First-principles data

crystal; symmetry; case; theory; remark; surface energy σ [J/m²]
(112̄0)-oriented Y₃AuZn₂ surface; P3̄m1; 12.5 Å thick layer; r2SCAN+SOC; -; 1.13
(112̄0)-oriented LaRuCo₂ surface; R3m; 4.1 Å thick layer; HSE06; doubtful: it includes the strain energy of another functional's geometry; 1.40
(112̄0)-oriented Ru₂Co₂NiAl₅ surface; R3̄m; 6.1 Å thick layer; SevenNet-l3i5 (machine-learned potential); -; 1.87
(001)-oriented LaPb surface; I4₁/amd; 22.1 Å thick layer; r2SCAN; -; 0.50
(001)-oriented AgSn₄Sb₅ surface; I4/mmm; 15.0 Å thick layer; LDA; doubtful: it includes the strain energy of another functional's geometry; 0.39
VPd3; Pm-3m; (111) surface, 8.9 Å film; LDA; doubtful: it includes the strain energy of another functional's geometry; 2.18
(110)-oriented Ru₃RhAl₄ surface; P4/mmm; 10.5 Å thick layer; MACE-MPA-0 (machine-learned potential); -; 2.26
Mg3Ir2RhGa3; P-62m; (10-10) surface, 12.6 Å film; LDA; doubtful: it includes the strain energy of another functional's geometry; 1.91
(100)-oriented SrMg₂AuGa surface; I4mm; 8.9 Å thick layer; HSEsol; doubtful: it includes the strain energy of another functional's geometry; 0.90
(010)-oriented NbP₂ surface; C2/m; 6.5 Å thick layer; r2SCAN; -; 1.88
(010)-oriented MgYRh surface; Pnma; 8.1 Å thick layer; r2SCAN; -; 1.25
(001)-oriented ErCoSi₂ surface; Cmcm; 3.9 Å thick layer; PET-OMat-S (machine-learned potential); -; 1.48
(112̄0)-oriented La₃Te₂S surface; P3̄m1; 8.6 Å thick layer; HSE06; doubtful: it includes the strain energy of another functional's geometry; 0.77
(112̄0)-oriented corundum-type V₂O₃ surface; R3̄c; 9.5 Å thick layer; PET-OMat-S (machine-learned potential); -; 1.40
rutile VO2; P42/mnm; (100) surface, 6.8 Å film; PBEsol+U; doubtful: it includes the strain energy of another functional's geometry; 0.61
(001)-oriented Pd₄Ag surface; Immm; 13.8 Å thick layer; PBEsol; -; 2.02
(110)-oriented RhSn₄ surface; Ccce; 5.5 Å thick layer; PBEsol; -; 0.60
(101)-oriented PdTl₂ surface; I4/mcm; 8.7 Å thick layer; PBEsol; -; 0.63
(112̄0)-oriented Sc₂In₂S surface; R3̄m; 3.5 Å thick layer; r2SCAN; -; 0.89
(010)-oriented Pt₃In₂Sb surface; Cmcm; 3.5 Å thick layer; HSE06; doubtful: it includes the strain energy of another functional's geometry; 0.78
MnPt2Sn4; R-3m; (10-11) surface, 11.1 Å film; PBEsol; -; 0.93
(100)-oriented TaWO₄ surface; Pmn2₁; 4.1 Å thick layer; r2SCAN; -; 1.82
(101)-oriented Nb₅VW₄ surface; P4/mmm; 12.5 Å thick layer; HISS; doubtful: it includes the strain energy of another functional's geometry; 3.41
La2ZnSi; P21/m; (010) surface, 10.3 Å film; vdW-DF3-opt1; doubtful: it includes the strain energy of another functional's geometry; 1.14
(100)-oriented SrAu₂Zn₂ surface; P4/nmm; 9.0 Å thick layer; PBEsol; -; 0.84
Pt2Pd2Ni5; C2/m; (100) surface, 10.4 Å film; PET-OMat-S (machine-learned potential); -; 1.98
(010)-oriented HfSn₂GeO₈ surface; Cmmm; 10.0 Å thick layer; LAK; doubtful: it includes the strain energy of another functional's geometry; 1.40
SrZnSn2; P21/m; (010) surface, 9.0 Å film; r2SCAN; doubtful: the reference from which the result counts may be unsound; 0.59
(111)-oriented Rb₂RuI₆ surface; Fm3̄m; 19.1 Å thick layer; r2SCAN; -; 0.06
(100)-oriented Ce₂Pd₂Pb surface; P4/mbm; 3.9 Å thick layer; HSE06; doubtful: it includes the strain energy of another functional's geometry; 1.27
(010)-oriented Na₃BiO₄ surface; P2/c; 13.4 Å thick layer; r2SCAN+D3(BJ); doubtful: it includes the strain energy of another functional's geometry; 0.90
(112̄0)-oriented NiAs-type TiSe surface; -; 5.0 Å thick layer; PBEsol; -; 1.17